{"formula": "VWS3Se", "sg": "P3m1", "xc": "r2SCAN+rVV10", "magnetization M [μ_B/atom]": 0.16}
{"formula": "CoPdNi₂N", "sg": "P4/mmm", "xc": "DFT (PBEsol)", "magnetization M [μ_B/atom]": 0.57}
{"formula": "NbCo5", "sg": "F-43m", "case": "at 6 GPa", "xc": "WC", "magnetization M [μ_B/atom]": 0.90}
{"formula": "VCu₃", "sg": "Pm-3m", "xc": "r2SCAN+SOC", "magnetization M [μ_B/atom]": 0.83}
{"formula": "CoNi2Cu", "sg": "P4/mmm", "xc": "WC", "magnetization M [μ_B/atom]": 0.70}
{"formula": "Ge₂MnSe₄", "sg": "R-3m", "case": "at 3 GPa", "xc": "r2SCAN+rVV10", "magnetization M [μ_B/atom]": 0.52}
{"formula": "FeCo₂Ga₃", "sg": "P4/mmm", "xc": "DFT (r2SCAN)", "remark": "doubtful: it relaxed to a cell whose proportions differ from the given one's by over 8%", "magnetization M [μ_B/atom]": 0.34}
{"formula": "Co₇Al₂", "sg": "P-3m1", "xc": "DFT (r2SCAN)", "magnetization M [μ_B/atom]": 1.33}
{"formula": "LaMn₂Ga₂", "sg": "I4/mmm", "xc": "PBEsol+SOC", "remark": "not the ground state", "magnetization M [μ_B/atom]": 1.30}
{"formula": "Eu2Pd4AsP3", "sg": "Amm2", "xc": "optB86b-vdW+U", "magnetization M [μ_B/atom]": 1.39}
{"formula": "Mn₂As (dimanganese arsenide)", "sg": "P4/nmm", "xc": "DFT (r2SCAN)", "magnetization M [μ_B/atom]": 2.47}
{"formula": "AuFe₂Zn", "sg": "P4/mmm", "xc": "DFT (PBEsol)", "magnetization M [μ_B/atom]": 1.25}